{"compound": "NaSr3PdO6", "space_group": "R-3c", "method": "r²SCAN", "mean vibrational frequency [1/cm]": 283, "Debye temp. (from avg. phonon frequency) [K]": 543, "largest phonon band gap [1/cm]": 14, "zero-point vibrational energy (ZPVE) [meV per atom]": 52.6, "heat capacity per unit mass at constant volume and 298 K [J g⁻¹ K⁻¹]": 0.471}
{"compound": "La2ScTiO6", "space_group": "P21/c", "method": "r²SCAN+U", "La-projected mean phonon frequency [1/cm]": 125, "Sc-projected mean phonon frequency [1/cm]": 302, "Ti-projected mean phonon frequency [1/cm]": 300, "O-projected mean phonon frequency [1/cm]": 372}